Simulation summary

| Formula | Space group | System | Theory | Remark | Formation energy from the elements [eV per atom] | expt. |
|---|---|---|---|---|---|---|
| Cr4GaS8 | F-43m | - | PET-OMat-S (machine-learned potential) | - | -0.7 | - |
| AgAlSi2N4 | I-4 | - | r2SCAN | doubtful: it includes the strain energy of another functional's geometry | -0.9 | - |
| N5Nb4Ta | Cm | - | r2SCAN | - | -1.4 | - |
| Co3FeMnNi3 | P4mm | - | PBEsol | - | 0.0 | - |
| S2Se3TeZr3 | R3 | - | PBE | doubtful: it includes the strain energy of another functional's geometry | -1.3 | - |
| delta-tungsten mononitride | P-6m2 | - | PBE | doubtful: it includes the strain energy of another functional's geometry | -0.1 | formation enthalpy = -24.5 kJ/mol (δ, WC-type, 298 K) |
| LaOBiTe2 | P4/nmm | - | PBE+D3(BJ) | - | -1.6 | - |
| Ga2Ge2Te5 | R3m | - | AM05 | doubtful: it includes the strain energy of another functional's geometry | -0.2 | - |
| MnS4Sr2 | I4/mmm | - | PW91 | doubtful: it includes the strain energy of another functional's geometry | -1.4 | - |
| AgLi7O4 | P2/m | - | WC | - | -1.4 | - |
| Ge2S3Sn | Immm | - | PET-OMat-S (machine-learned potential) | - | -0.3 | - |
| Al2InN6Sc3 | P1 | P1 ordering | PET-OMAD-S (machine-learned potential) | - | -1.4 | - |
| AlNbRu2 | P4/mmm | - | LDA | - | -0.6 | - |
| delta-Al3Ni2 | - | - | MACE-MPA-0 (machine-learned potential) | - | -0.6 | formation enthalpy = -282.4 kJ/mol (hexagonal, 298 K) |
| Hf3Se8Te2V2 | P3m1 | - | PBE+D3(BJ) | - | -0.9 | - |
| rutile tungsten dioxide | - | - | PBEsol | - | -2.0 | WO2 (P21/c): formation enthalpy = -590.1 kJ/mol, or -2.039 eV/atom |
| Ag2Al4CoNi | I4mm | - | SevenNet-l3i5 (machine-learned potential) | - | -0.3 | - |
| cubic ReO3 | Pm-3m | started as R-3c | LDA | - | -1.9 | formation enthalpy = -593.27 kJ/mol (298 K) |
| F2LaO2Y | R3m | - | PBEsol | - | -3.9 | - |
| C2MoTa | C2/m | - | r2SCAN | - | -0.3 | - |
| AsBrHg2 | P3m1 | - | PBEsol | - | -0.1 | - |
| Ge2PdRu5Si | Amm2 | - | r2SCAN | doubtful: it includes the strain energy of another functional's geometry | -0.1 | - |
| Mo3S8W | Cmcm | - | LDA | doubtful: it includes the strain energy of another functional's geometry | -1.1 | - |
| Ag3In | Cmmm | - | PBE | - | 0.1 | - |